* (010) orthorhombic Cd4Se2Te3Zn surface (Imm2, #44), 4.4 Å slab: HSE06 hybrid DFT EA 3.38 eV
* orthorhombic AgCu3In3Sn (Pmm2, #25): r2SCAN meta-GGA (remark: doubtful) density of states within about 0.4 eV of the Fermi energy 0.277 states/eV per atom